crystal  method  result
cubic spinel cadmium indate  py-sc-fermi, on r²SCAN+rVV10's energies with HSE06's band edges  log10 of the dissolved donor concentration in cm⁻³ 19.1
tetragonal thallium indium diselenide  py-sc-fermi, on r²SCAN+rVV10's energies with HSE06's band edges  log10 of the dissolved donor concentration in cm⁻³ 18.9; log₁₀(ne/cm⁻³) at room temperature 16.8; depth of the electron chemical potential below the bottom of the conduction band at room temperature 0.12 eV